Computed values

Cu(100) surface bearing a layer of atomic F, θ_F = 10.2 atoms/nm² by RPBE on rescaled rev-vdW-DF2 geometries (remark: the same calculation in rev-vdW-DF2 missed its lab check on pure metals) → mean E_ads per F from HF(g) with release of ½ H₂(g), negative for exothermic adsorption 0.08 eV
Mo(100) surface bearing a layer of atomic F, θ_F = 10.1 atoms/nm² by r2SCAN+rVV10 on rescaled rev-vdW-DF2 geometries (remark: the same calculation in rev-vdW-DF2 missed its lab check on pure metals) → mean E_ads per F from HF(g) with release of ½ H₂(g), negative for exothermic adsorption -1.81 eV